| formula | symmetry | case | method | remark | result |
|---|---|---|---|---|---|
| hexagonal La2O3 | - | Sn incorporated on the La sublattice (Sn_La), charge -2, spin 1/2, about C1 symmetry, nucleus: O with 5 La at 2.39 to 2.88 Å, 3.38 Å from the atom with the most spin | hybrid DFT (HSE06) | this charge is never the stable one | atomic p spin population ρp (PAW sphere) 0.012 electrons |
| amorphous In-Ga-Zn oxide (In:Ga:Zn = 4:1:1) | - | In atom (bonded to 5 O; 3.99 Å from the defect) at an O vacancy (charge 0; the missing O was bonded to 4 In; nearest metals In at 1.9 Å, In at 2.2 Å, In at 2.3 Å, In at 2.7 Å and In at 3.9 Å) | DFT (r2SCAN) | not checked against measurements; a learned potential made the glass; with the core hole its sign may differ | initial-state chemical shift of the In 1s binding energy from its mean in the defect-free film -0.10 eV; ΔEB(In 1s, initial state) with respect to the same site in the defect-free cell 0.06 eV |
| clean Si(001)-(2×1) surface with Ge as the topmost atomic layer | - | neutral S atom on Si's site, 2.36 nm² cell | HSE06-D3(BJ)//r²SCAN+rVV10 | r2SCAN+rVV10 missed its lab check; includes a rearrangement of the surface; its electronic state is in doubt; may include the trapping of the dopant's carrier | E(layer 4, under a dimer row) − E(layer 9) -1.39 eV |
| the aqueous cleavage of the Ge-H bond of Ge(SiH3)3-H (a cluster model of SiGe) by water (helped by NH3) | - | 3 further explicit waters, etchant at 1 mol/L, direct path with no adduct | LC-ωPBE-D3(BJ)/SMD//B3LYP-D4 | this method missed its lab check; ωB97M-V's barriers for Ge and SiGe are far above those from measured etch rates | activation free energy at 25 °C (largest rise from the reactants or any earlier minimum) 144.9 kJ mol⁻¹; per-bond log10 TST rate (rate in s⁻¹) for 1 M etchant at T = 25 °C -12.6 |
| H–Si(110) (one H on each surface Si) | - | ordered monolayer of the alkene C14H28 (Si-H* + R-CH=CH2 → Si-CH2CH2R*, R = dodecyl), 4.79 molecules per nm², 2 per cell | r²SCAN+rVV10 on rev-vdW-DF2 geometries | this kind of calculation missed its lab check; such changes were mostly too negative | ΔΦ (vacuum level shift, no band bending) -0.73 eV |
| cristobalite-like GeSe2 | I-42d, No. 122 | Cd incorporated on the Ge sublattice (Cd_Ge) | r²SCAN+rVV10 with HSE06 band edges + a polaron self-interaction correction | may be too deep; a charge may not be stable | (0/-1) level relative to the valence band maximum 0.95 eV; (0/-1) level's depth below the conduction band minimum 1.43 eV; (-1/-2) level relative to the valence band maximum 1.02 eV; (-1/-2) level's depth below the conduction band minimum 1.36 eV |
| pristine Cu2O (111) facet | - | surface Cu atom (bonded to 2 O; 0.9 Å below the adsorbate-free surface's top heavy atom; one of 2 alike) beside reacted trisilylamine (split into H8NSi3 (on Cu and O) and H (on Cu)), coverage 0.81 per nm² | r²SCAN ΔSCF on r²SCAN+rVV10 geometries | its lab check passed, but had no case like this; another termination may be more stable; the surface is metastable, as it has a lower form; its calibration, in a metal, may not carry over; other products may be lower; less sure for a transition metal in a compound | BE(Cu 2p3/2) relative to E_vac of the surface prior to adsorption (single-line experimental calibration) 937.62 eV |
| GaN | - | Pb incorporated on the Ga sublattice (Pb_Ga), charge -1, atom: Pb with 4 N at 2.33 to 2.41 Å, part of the defect | DFT (r2SCAN) | - | ground-state partial charge on lead from Bader analysis 1.05 e |
| the aqueous cleavage of the Si-N bond of Si(OSiH3)(NH2)2-NHSiH3 (a cluster model of silicon oxynitride) by H3PO4 with H3O⁺ | - | 3 further explicit waters, etchant at 1 mol/L, its parts already together, associative path | PBE0-D3(BJ)/SMD//B3LYP-D4 | this method missed its lab check | free energy of the sixth intermediate, an adduct, with respect to the isolated reactants at 25 °C -106.7 kJ mol⁻¹; Gibbs free energy of TS7 relative to separated reactants (Si–N cleavage, 25 °C) -67.8 kJ mol⁻¹; free energy of the product complex with respect to the isolated reactants at 25 °C -122.2 kJ mol⁻¹ |
| the aqueous cleavage of the Si-N bond of Si(OH)3-NHSi(NH2)3 (a cluster model of silicon nitride) by water (helped by H3PO4) | - | 3 further explicit waters, etchant at 1 mol/L, associative path | ωB97M-V/C-PCM//B3LYP-D4 | this method missed its lab check | relative Gibbs free energy of transition state 4 at 25 °C (Si–N bond cleavage and H transfer, separated reactants = 0) 33.7 kJ mol⁻¹; free energy of the product complex with respect to the isolated reactants at 25 °C -39.4 kJ mol⁻¹ |
| reaction Sc(N(CH3)2)3* → Sc(CH3NCH2)(N(CH3)2)2* + H* on Al/Sc-terminated Al3Sc(111) precovered with 3.4 N(CH3)2 per nm² | - | 2.03 nm² cell | r²SCAN+rVV10//rev-vdW-DF2 | the same calculation in rev-vdW-DF2 missed its lab check on clean surfaces' barriers; the layer rearranges into a higher form than its reference, and a lower one may exist; an adsorbed state may be short-lived; the surface itself rearranges | activation energy from the adsorbed reactant 0.87 eV |
| formation of TaBr4 and GeH3Br from TaBr5 and GeH3 via gas-phase abstraction | - | - | PW6B95-D3(BJ)//ωB97X-D3(BJ) | the same calculation in ωB97M-V missed its lab check on transition metals' reaction enthalpies; strong spin-orbit coupling is left out | H(products) − H(reactants) at 298 K -75.2 kJ mol⁻¹ |